DFT results

Compound  Space group  Case  Method  Remark  Result
Si4O5N2 in non-crystalline form  -  reaction Si-O + NH3 → Si-NH2 + H-O of one molecule with one Si-O bond, at one 1.61 Å bond picked as typical, with the attacked Si bonded to 3 O and 1 N, and the leaving O to 2 Si at an angle of 131° to the bond, before the molecule comes  r2SCAN+rVV10  a learned potential made the glass  q_Bader(attacked Si) 3.21 e; leaving O Bader charge -1.63 e
the reaction cyclo[CH2CH2CH2CHCHCH]* → chd* + H* on Si-terminated C54-TiSi2(111)  -  chd: 1,3-cyclohexadiene  harmonic transition-state theory on RPBE//rev-vdW-DF2  -  base-10 logarithm of the forward reaction rate constant in s⁻¹ at 200 °C 4.4; base-10 logarithm of the forward reaction rate constant in s⁻¹ at 300 °C 6.0; base-10 logarithm of the forward reaction rate constant in s⁻¹ at 400 °C 7.1; log10 of the reverse rate constant in s⁻¹ at 300 °C, per site at unit coverages 11.2
gas-phase dissociation PhOMe⁻ (in loosely held pieces) → Ph + OCH3⁻  -  parent molecule: anisole  ωB97M-V//ωB97X-D3(BJ)  not checked against measurements; the ion is at best metastable  energy of dissociation at 0 K 2.41 eV
amorphous In-Ga-Zn oxide (In:Ga:Zn = 4:2:3)  -  In atom (neighbours O at 2.11, 2.13, 2.14, 2.15 and 2.16 Å; nearest metal Zn at 3.03 Å; 3.25 Å from the defect) at an O vacancy (charge +1; the missing O was bonded to 1 In, 1 Ga and 1 Zn; nearest metals Ga at 1.7 Å, In at 2.0 Å, Zn at 2.3 Å, In at 3.2 Å and Zn at 3.4 Å)  LAK on r2SCAN geometries  not checked against measurements; a learned potential made the glass; the isotropic part lacks core polarization; this form is never the stable one in HSE06  A_iso(¹¹⁵In) -27.8 MHz; smallest-magnitude principal value of the ¹¹⁵In hyperfine tensor -26.4 MHz; second-strongest principal hyperfine coupling to the indium-115 nucleus -27.5 MHz; ¹¹⁵In hyperfine interaction along the principal axis of strongest coupling -29.4 MHz
Gd-doped wurtzite GaN with Gd on 33.3% of cation sites  -  zero external stress, single Ga32Gd16N48 SQS cell, lowest-lying free (unconstrained) switching path found, 48-f.u. cell  DFT-r2SCAN  not checked against measurements  barrier height for polarization switching 43.6 meV per formula unit
InGaZnO4  P2/m, no. 10  vacancy-Li pair (VIn–LiZn), ordered-cation cell, In site, coordination number 6 (O), d_avg = 2.19 Å, M = 2 μB (q = -2), M = 1 μB (q = -3)  HISS + one-dimensional multiphonon theory with HSE06 coupling  one charge is never the lowest (negative U); the pair isn't bound at some charges; such values missed their lab check badly, and real capture can be far faster  direct nonradiative multiphonon electron capture cross section at room temperature, initial charge state -2 1.3e-19 cm²
amorphous phosphosilicate with a 1:8 phosphorus-to-silicon atom ratio (represented by Si32P4O74)  -  reaction Si-O + H2 → Si-H + H-O of one molecule with one Si-O bond, attack on Si bonded to 4 O, cleaving one typical 1.62 Å bond to O that bridges 2 Si at 137°  PBE0-D3(BJ) on r2SCAN+rVV10 geometries  the glass is a bond-switching model  calculated HOMO–LUMO gap at Γ of the initial molecule-free cell 7.85 eV; calculated supercell band gap at Γ with the unreacted molecule nearby 7.88 eV; calculated electronic gap of the cell at k = 0 in the transition state (TS) 7.77 eV; calculated cell bandgap at the Γ point after the reaction 7.79 eV
amorphous 4:1:1 indium-gallium-zinc oxide  -  Ga atom (bonded to 5 O; 3.42 Å from the defect) at an O vacancy (charge +2; the missing O was bonded to 2 In and 2 Ga; nearest metals Ga at 2.2 Å, In at 2.3 Å, In at 2.5 Å, Ga at 2.8 Å and Zn at 3.3 Å)  DFT-r2SCAN  such values missed their lab check; a learned potential made the glass; includes a lasting rearrangement of the glass; the sign means little, as η is near 1  ⁷¹Ga C_Q 17.0 MHz; electric field gradient asymmetry parameter 0.90
a-SiO2 with an OH site density of 4.1 sites/nm²  -  reaction O-H* + HfCp(OMe)3 → O-Hf(C5H5)(OMe)2* + MeOH (HfCp(OMe)3 = (cyclopentadienyl)trimethoxohafnium), simulation cell cross-section 1.45 nm²  HSE06-D3(BJ)//r2SCAN+rVV10  not checked against measurements; one patch of a glass that a learned potential made; the slab has a lower form  final-state energy with products adsorbed, relative to reactants at infinite separation -1.81 eV; E(separated products) − E(separated reactants) -1.31 eV; by-product desorption energy 0.51 eV
Al0.75Sc0.25N (wurtzite), O content 6.25% of anion sites, compensating cation vacancies 2.08% of cation sites  -  (0001) film, -2% biaxial strain, one Al35Sc12N45O3 SQS  r2SCAN+rVV10  -  mean Z*_⊥(Al), perpendicular to c 2.60 e; mean Born effective charge of aluminum parallel to the c axis 2.69 e; mean Z*_⊥(Sc), perpendicular to c 3.04 e; mean Born effective charge of scandium parallel to the c axis 3.21 e; mean Z*_⊥(N), perpendicular to c -2.69 e; mean Born effective charge of nitrogen parallel to the c axis -2.76 e
Al,Ti-codoped t-HfO2 (P42/nmc) with 12.5% Al and 6.25% Ti on the cation sublattice and 3.12% of O sites vacant for charge compensation  -  zero pressure, one Hf26Al4Ti2O62 SQS  DFT (LDA)  the same calculation in r2SCAN+rVV10 missed its lab check; the polar phase is strongly distorted; the tetragonal cell is distorted, and is tetragonal only on average  energy relative to the polar o-phase (Pca2_1) -47.0 meV per formula unit
the reaction Si2H6* + F* → SiH3SiH2* + HF* on Si-terminated IrSi(011) (axes b < a < c)  -  -  harmonic transition-state theory on RPBE//rev-vdW-DF2  the path may rise further; only an estimate, as no saddle converged  lg(k_f/s⁻¹) at 200 °C, site-normalised, unit coverages 7.8; lg(k_f/s⁻¹) at 300 °C, site-normalised, unit coverages 8.5; lg(k_f/s⁻¹) at 400 °C, site-normalised, unit coverages 9.0